Q: What does hybrid DFT (HSE06) give for CdSiPAs (I2₁2₁2₁)?
A: The theoretical band gap is 1.85 eV.